DFT results

Calculations on Mg$_2$CaF$_6$ (C2/m) with r2SCAN yield a κ$_L$ along a at 300 K (BTE, r2SCAN) of 4.41 W/mK, a lattice thermal conductivity along the b axis at 300 K (BTE, r2SCAN) of 6.56 W/mK, a lattice contribution to the c-axis thermal conductivity at 300 K from Boltzmann transport theory at the r2SCAN level of 4.27 W/mK, a thermal-conductivity-weighted median phonon mean free path at 300 K from r2SCAN BTE calculations of 16.7 nm, an isotopically pure average lattice thermal conductivity at 300 K (r2SCAN, BTE) of 5.22 W/mK and a Γ$_{4ph}$/Γ$_{total}$ of heat-carrying phonons at 300 K (r2SCAN, BTE) of 13.0 %.